| Formula | Space group | Case | Theory | Distance of the La atom from the lattice site, charge +1 [angstrom] |
|---|---|---|---|---|
| HZO | P-1, triclinic | Hf-site La, alloy with ordered site occupancies | r²SCAN | 0.29 |